Calculated properties

HSE06@PBE predicts that tetragonal YSiGeTaO₈ (I-4m2) has a calculated band gap of 5.51 eV. HSE gives tetragonal Sc₆C₂Bi₃ (I4/mmm) a calculated band gap of 0.00 eV. GGA-PBEsol gives the (100) tetragonal CeRu₂P₂ surface (I4/mmm) (4.0 Å thick film) a calculated band gap of 0.00 eV. HSE predicts that monoclinic HfZr₂N (C2/m) has a calculated band gap of 0.00 eV. HSE gives hexagonal Y₃Au₂Ag₃ (P-62m) a calculated band gap of 0.00 eV. r²SCAN gives the (110) surface of V3Mo2Ru (P4/mmm) (4.3 Å film) a calculated band gap of 0.00 eV. r²SCAN gives the (10-10) surface of Pd2Sn (P-62m) (12.8 Å film) a calculated band gap of 0.00 eV. Experiment gives bulk Pd2Sn (C37, Pnma) a band gap of 0 eV (a metal, no gap). HSE predicts that a slab model of the (100) surface of Zn₂In₃ (approximately 11 Å thick, with Al on the outermost In sites) has a calculated band gap of 0.00 eV. evGW0@r2SCAN gives Rb2SrZn2Se2S2 (Cm) a calculated band gap of 3.53 eV. HSE predicts that a slab model of the (100) surface of BaRhPdSb₂ (ca. 9 Å thick, in the ordered crystal's own setting, outermost Rh sites occupied by Ni) has a calculated band gap of 0.00 eV. HSE gives the (10-10) hexagonal PdNiGe surface (P-62m) (16.1 Å thick film) a calculated band gap of 0.00 eV. HSE predicts that Pt3Ni5 (P4/mmm) has a calculated band gap of 0.00 eV.